DFT results

## Co8CuNbTi2 in Pmm2, ε_biax = -2% in the (001) plane
MACE-MPA-0 (machine-learned potential) results
energy relative to the unstrained cell: 8.015 meV/atom
mean in-plane stress, positive in tension: -5.296 GPa

## CoO2Zn in Cm, -2.25% biaxial (001) strain at constant perpendicular cell length
PET-OMat-S (machine-learned potential) results
energy relative to the unstrained cell: 11.85 meV/atom
mean in-plane stress, positive in tension: -7.101 GPa

## Sn2GeTe3 in P-3m1, +1.6% uniaxial strain along [1-100]
PET-OMat-S (machine-learned potential) results
energy relative to the unstrained cell: 0.915 meV/atom
uniaxial stress, positive in tension: 0.607 GPa

## ordered GaSe0.25S0.75 in P3m1, uniaxial strain ε = +1.2% along [1-100]
PBE+D3(BJ) results
energy relative to the unstrained cell: 0.862 meV/atom
uniaxial stress, positive in tension: 1.133 GPa

## rock-salt magnesium telluride, ε_biax = +1% in the (001) plane
PET-OMAD-S+D3(BJ) (machine-learned potential) results
energy relative to the unstrained cell: 1.877 meV/atom
mean in-plane stress, positive in tension: 1.182 GPa

## cinnabar-type mercury(II) telluride, ε_biax = +0.75% in the (0001) plane
PBEsol results
energy relative to the unstrained cell: 0.417 meV/atom
mean in-plane stress, positive in tension: 0.294 GPa

## Sr2AlNbO6 in P4/mmm, -1.6% biaxial strain in the (001) plane
optB88-vdW results
energy relative to the unstrained cell: 7.689 meV/atom
mean in-plane stress, positive in tension: -6.476 GPa

## BiKLi6O6 in R-3m, uniaxial strain ε = +1.5% along [1-100]
PET-OMAD-S+D3(BJ) (machine-learned potential) results
energy relative to the unstrained cell: 0.718 meV/atom
uniaxial stress, positive in tension: 1.574 GPa

## InN3Sc2 in P-3m1, ε_biax = -1.2% in the (0001) plane
PBE results
energy relative to the unstrained cell: 5.201 meV/atom
mean in-plane stress, positive in tension: -5.522 GPa

## ScAl7N8 in Cm, +1.5% shear strain between [100] and [001]
PBEsol results
energy relative to the unstrained cell: 0.786 meV/atom
shear stress: 1.548 GPa

## ordered In1.5Ga0.5O3 in R3, ε_biax = +3% in the (0001) plane
PBE results
remark: doubtful
energy relative to the unstrained cell: 20.96 meV/atom

## palmierite-type Ba3Nb2O8, sheared by +1.8% between the [0001] and [1-100] axes
PBEsol results
energy relative to the unstrained cell: 0.367 meV/atom
shear stress: 0.388 GPa